Computed values

According to r²SCAN, a Ga atom (with a share of the trapped electrons; neighbours O at 1.85, 1.89 and 1.97 Å; nearest metal Ga at 2.44 Å; 5.19 Å from the defect) at interstitial H (charge -1; as a hydroxyl; nearest metals Ga at 2.4 Å, Ga at 2.5 Å, Ga at 2.6 Å, Ga at 2.6 Å and Ga at 2.9 Å) in amorphous Ga2O3 (remark: not checked against measurements; a learned potential made the glass; metals trap two of the electrons; includes a lasting rearrangement of the glass; without the cell's charged background, about 0.2 eV higher per unit of positive charge; with the core hole its sign may differ) has an initial-state Ga 1s core-level binding energy shift relative to the Ga average in the defect-free film of 0.59 eV and an initial-state Ga 1s core-level binding energy shift relative to the same atom in the defect-free structure of 0.17 eV.
According to r²SCAN, a Ga atom (with a share of the trapped electrons; neighbours O at 1.86, 1.89 and 1.90 Å; nearest metal In at 2.62 Å; 4.11 Å from the defect) at interstitial H (charge -1; as a hydroxyl; nearest metals Ga at 2.3 Å, Ga at 2.7 Å, Ga at 2.7 Å, Ga at 2.7 Å and In at 2.8 Å) in amorphous ternary oxide containing indium and gallium in a mole ratio of 1 to 5 (remark: not checked against measurements; a learned potential made the glass; metals trap two of the electrons, and in HSE06 such forms are almost never as stable as charge +1; includes a lasting rearrangement of the glass; without the cell's charged background, about 0.2 eV higher per unit of positive charge; with the core hole its sign may differ) has an initial-state Ga 1s core-level binding energy shift relative to the Ga average in the defect-free film of 0.02 eV and an initial-state Ga 1s core-level binding energy shift relative to the same atom in the defect-free structure of -0.06 eV.
According to r²SCAN, a Ga atom (bonded to 4 O; 3.80 Å from the defect) at interstitial H (charge -1; as H on metal; nearest metals Zn at 1.6 Å, Zn at 2.0 Å, Zn at 3.2 Å, Ga at 3.2 Å and Zn at 3.5 Å) in amorphous ternary oxide containing gallium and zinc in a mole ratio of 1 to 1 (remark: not checked against measurements; a learned potential made the glass; usually not the lowest form at this charge; without the cell's charged background, about 0.2 eV higher per unit of positive charge; with the core hole its sign may differ) has an initial-state Ga 1s core-level binding energy shift relative to the Ga average in the defect-free film of 0.60 eV and an initial-state Ga 1s core-level binding energy shift relative to the same atom in the defect-free structure of -0.09 eV.
According to r²SCAN, a Ga atom (bonded to 4 O; 3.75 Å from the defect) at an O vacancy holding two H (charge +2; as one H on metal and a hydroxyl; the missing O was bonded to 1 In, 1 Ga and 1 Zn; nearest metals Ga at 2.0 Å, In at 2.2 Å, Zn at 2.2 Å, Ga at 3.2 Å and Ga at 3.8 Å) in amorphous multicomponent oxide with In, Ga and Zn cations in a mole ratio of 1:4:1 (remark: not checked against measurements; a learned potential made the glass; without the cell's charged background, about 0.2 eV higher per unit of positive charge; with the core hole its sign may differ) has an initial-state Ga 1s core-level binding energy shift relative to the Ga average in the defect-free film of -0.11 eV and an initial-state Ga 1s core-level binding energy shift relative to the same atom in the defect-free structure of -0.16 eV.
At the r²SCAN level, a Ga atom (bonded to 4 O; to 5 O without the defect; 2.16 Å from the defect) at an O vacancy (charge 0; the missing O was bonded to 3 Ga; nearest metals Ga at 1.4 Å, Ga at 2.2 Å, Ga at 2.8 Å, Zn at 3.3 Å and Ga at 3.3 Å) in amorphous ternary oxide containing gallium and zinc in a mole ratio of 2 to 1 (remark: not checked against measurements; a learned potential made the glass; with the core hole its sign may differ) shows an initial-state Ga 1s core-level binding energy shift relative to the Ga average in the defect-free film of 0.37 eV and an initial-state Ga 1s core-level binding energy shift relative to the same atom in the defect-free structure of 0.34 eV.
According to r²SCAN, a Ga atom (with a share of the trapped electrons; neighbours O at 1.87, 1.92 and 1.96 Å; nearest metal In at 3.07 Å; 1.59 Å from the defect) at an O vacancy (charge 0; the missing O was bonded to 2 In and 2 Ga; nearest metals Ga at 1.6 Å, In at 2.0 Å, In at 2.2 Å, Ga at 2.2 Å and Zn at 3.5 Å) in amorphous In-Ga-Zn oxide (In:Ga:Zn = 2:3:1) (remark: not checked against measurements; a learned potential made the glass; with the core hole its sign may differ) has an initial-state Ga 1s core-level binding energy shift relative to the Ga average in the defect-free film of 0.67 eV and an initial-state Ga 1s core-level binding energy shift relative to the same atom in the defect-free structure of 0.13 eV.
According to r²SCAN, a Ga atom (bonded to 4 O; 2.59 Å from the defect) at interstitial H (charge +1; as a hydroxyl; nearest metals Zn at 2.3 Å, Zn at 2.5 Å, Ga at 2.6 Å, Zn at 2.8 Å and Zn at 2.9 Å) in amorphous ternary oxide containing gallium and zinc in a mole ratio of 1 to 2 (remark: not checked against measurements; a learned potential made the glass; without the cell's charged background, about 0.2 eV higher per unit of positive charge; with the core hole its sign may differ) has an initial-state Ga 1s core-level binding energy shift relative to the Ga average in the defect-free film of 0.35 eV and an initial-state Ga 1s core-level binding energy shift relative to the same atom in the defect-free structure of 0.41 eV.
At the r²SCAN level, a Ga atom (bonded to 5 O; 3.20 Å from the defect) at an O vacancy (charge +2; the missing O was bonded to 3 Ga; nearest metals Ga at 1.8 Å, Ga at 2.0 Å, Ga at 2.4 Å, Ga at 3.2 Å and Ga at 3.2 Å) in amorphous ternary oxide containing gallium and zinc in a mole ratio of 5 to 1 (remark: not checked against measurements; a learned potential made the glass; without the cell's charged background, about 0.2 eV higher per unit of positive charge; with the core hole its sign may differ) shows an initial-state Ga 1s core-level binding energy shift relative to the Ga average in the defect-free film of 0.25 eV and an initial-state Ga 1s core-level binding energy shift relative to the same atom in the defect-free structure of -0.12 eV.